Computed values

With GGA-PBEsol, we obtain for Ba2TeO in P4/mmm (remark: doubtful: the cell and its end members may not have kept one structure) an energy of mixing from BaO and BaTe in the Fm-3m structure of 532.9 meV/atom.
Calculations on Ba4Te3O in Pm-3m with PBEsol+D3(BJ) (remark: doubtful: it includes the strain energy of another functional's geometry) yield an energy of mixing from BaO and BaTe in the Fm-3m structure of 330.1 meV/atom.